According to transition-state theory on rev-vdW-DF2//r2SCAN+rVV10, HfCl4 adsorbed on a full inhibitor layer of benzotriazole (bound by benzotriazole + OH* → C6H4N3* + H2O; 4.2 per nm²), less one molecule per cell, on amorphous HfO2 with 6.7×10¹⁴ OH/cm² (10 Pa gas pressure, 1.19 nm² cell) (remark: not checked against measurements; it binds more strongly between the inhibitors; one patch of a glass that a learned potential made; rates may be too high at low temperature; with estimated vibrations) has a log10 of the fractional coverage of physisorbed or chemisorbed intact molecules in equilibrium with the gas at 250 °C, not counting reactions of -6.5.